DFT results

formula	system	functional	remark	harmonic frequency [cm^-1]
2×1 Si(001) surface (clean except at the reaction site)	gain peak (mostly the Si-H stretch of SiH bonded to Ge and two Si) in the infrared difference spectrum (after less before, reacting groups only, field normal to the surface, 20 cm-1 line width) of the step SiH2* → SiH* + H* (bridging neighbouring atoms of two dimers in one row (Si and Ge)), in-plane cell area of 2.4 nm²	r2SCAN+rVV10	the product may have lower forms	2086